According to PET-MAD-S 1.6 (machine-learned potential), Ag$_{3}$Al$_{5}$ in Pmmm, no. 47 (remark: without LO-TO splitting) has a highest optical phonon frequency at Γ of 304 cm⁻¹.
According to SG4, WTaPd$_{4}$ in P4/mmm, no. 123 (remark: without LO-TO splitting) has a highest optical phonon frequency at Γ of 214 cm⁻¹.
At the PET-OMat-S+D3(BJ) (machine-learned potential) level, Ca2PI in P3m1 (remark: without LO-TO splitting) shows a highest optical phonon frequency at Γ of 261 cm⁻¹.
According to GGA-PBEsol, Cs2Na2HfSe4 in C222 (remark: without LO-TO splitting) has a highest optical phonon frequency at Γ of 257 cm⁻¹.